Simulation summary

Calculations on Al2B2MgO7 in R-3c, rhombohedral with HSE06 yield a net moment of 0.0 μB per atom.
Calculations on SrCaRhH5 (strontium calcium rhodium hydride) in P4/nmm, tetragonal with r2SCAN yield a net moment of 0.0 μB per atom.
With r2SCAN, we obtain for BCsSe3Sn in P-1, triclinic a net moment of 0.0 μB per atom.
With PBEsol, we obtain for LiHf2Mn3P3 (lithium hafnium manganese phosphide) in Amm2, orthorhombic a net moment of 0.2 μB per atom.
Calculations on ThI3F in Cmc21 with r2SCAN+rVV10 yield a net moment of 0.0 μB per atom.
With r2SCAN+rVV10, we obtain for LiZnAuO2 (lithium zinc gold oxide) in R3m, rhombohedral a net moment of 0.0 μB per atom.
Calculations on VRu2Pd intermetallic in P63/mmc, hexagonal with r2SCAN (remark: the magnetic order is undecided) yield a net moment of 0.1 μB per atom.
With r2SCAN, we obtain for BC2Th4 in I4/mmm, tetragonal a net moment of 0.0 μB per atom.
Calculations on GdRh3 intermetallic in P63/mmc, hexagonal with r2SCAN (remark: the magnetic order is undecided) yield a net moment of 1.7 μB per atom.
Calculations on VMnFeGe (vanadium manganese iron germanide) in F-43m, cubic with r2SCAN yield a net moment of 1.0 μB per atom.
With r2SCAN, we obtain for SrCaCu intermetallic in Pnma, orthorhombic a net moment of 0.0 μB per atom.
Calculations on cotunnite-type europium(II) chloride with r2SCAN yield a net moment of 2.3 μB per atom.
With r2SCAN+rVV10, we obtain for AsNbSi in P4/nmm, tetragonal a net moment of 0.0 μB per atom.
With r2SCAN, we obtain for AgAuIn6Bi2 intermetallic in P4mm, tetragonal a net moment of 0.0 μB per atom.
With r2SCAN, we obtain for barium lutetium tantalate in I4/mmm, tetragonal a net moment of 0.0 μB per atom.
Calculations on Sr2ZnIrO6 (strontium zinc iridium oxide) in I4/m, tetragonal with r2SCAN yield a net moment of 0.0 μB per atom.
With PBE, we obtain for H2MnO4Si in P21, monoclinic a net moment of 0.0 μB per atom.
Calculations on KLaCu2Sb2 (potassium lanthanum copper antimonide) in Pnnm, orthorhombic with LDA yield a net moment of 0.0 μB per atom.
Calculations on BrNiO in Pmmn, orthorhombic with r2SCAN+rVV10 yield a net moment of 0.3 μB per atom.
With r2SCAN, we obtain for ClH2MgP in Pmm2, orthorhombic a net moment of 0.0 μB per atom.
Calculations on HfNi intermetallic in Pnma, orthorhombic with r2SCAN yield a net moment of 0.0 μB per atom.
With r2SCAN+D4, we obtain for iodine dioxide in Fdd2, orthorhombic a net moment of 0.0 μB per atom.
With r2SCAN, we obtain for sodium tellurite in P21, monoclinic a net moment of 0.0 μB per atom.
Calculations on silver metaphosphate in R32, rhombohedral with PBE yield a net moment of 0.0 μB per atom.
Calculations on FeSSe3Zn3 in Pmm2, orthorhombic with r2SCAN yield a net moment of 0.0 μB per atom.
With r2SCANh, we obtain for MgZnBe2Se4 (magnesium zinc beryllium selenide) in I-42m, tetragonal a net moment of 0.0 μB per atom.
Calculations on MnNi3H (manganese nickel hydride) in Pm-3m, cubic with PBE yield a net moment of 0.9 μB per atom.
Calculations on NaReO4 in I41/amd with r2SCAN+rVV10 yield a net moment of 0.0 μB per atom.
Calculations on K3SrGaSn3 in Cc with r2SCAN yield a net moment of 0.0 μB per atom.
With r2SCAN, we obtain for PrMg3Zn4 intermetallic in P4/mmm, tetragonal (remark: 4f moments left out) a net moment of 0.0 μB per atom.
With r2SCAN+rVV10, we obtain for YAuSn intermetallic in R3m, rhombohedral a net moment of 0.0 μB per atom.
Calculations on La4Co3Ni intermetallic in Pmm2, orthorhombic with PBE yield a net moment of 0.0 μB per atom.